Simulation summary

alpha-quartz GeO2, F(O)–Si(Ge), charge +1, C1 symmetry, local vibrational mode: the 2nd highest of 9 by r²SCAN (remark: may lie within the host's longitudinal optical band) -> share of the mode's kinetic energy (on an O 1.62 Å from the defect's Si, the higher in share of 2 such) 0.36, share of the mode's kinetic energy (on an O 1.62 Å from the defect's Si, the lower in share of 2 such) 0.26, share of the mode's kinetic energy (on the defect's Si) 0.23, angle of the motion from the c axis (for the defect's Si) 80 degrees